Simulation summary

Compound & System & Method & Remark & Result \\
\hline
transition state for F diffusion into Ni/Si-terminated NiSi(010) & axes b < a < c, the most weakly bound atom of an adsorbed layer of 5.2 F atoms/nm² (3 per cell), with the others left on the surface, between its most stable site on the surface and that up to 2.15 Å deep & rev-vdW-DF2 & rough, as the saddle is mainly a motion of other atoms; the saddle leads to a state with a displaced host atom & lower transverse-mode frequency of fluorine in the rigid-lattice approximation 149 cm^-1; higher of the two F vibrational frequencies perpendicular to the path (host atoms fixed) 453 cm^-1 \\
F absorbed interstitially just under the (110) surface of Nb & areal fluorine concentration 1.6 nm⁻², lowest-energy configuration with the atom in the first 2.15 Å below the surface & rev-vdW-DF2 & - & lowest of the three vibrational frequencies of F (host atoms fixed) 178 cm^-1; wavenumber ν̃ of the second highest of three localised fluorine vibrations in a static lattice 202 cm^-1; frequency ν of the stiffest of the three localized F modes with the host held fixed 578 cm^-1 \\